Calculated properties

Within r2SCAN, a neutral copper-on-iridium antisite in IrCuAl4 (space group I422) (24-atom cell) is found to have an average nearest-neighbor outward relaxation at the defect site of -0.012 angstrom and a largest displacement magnitude among host-lattice atoms of 0.092 angstrom.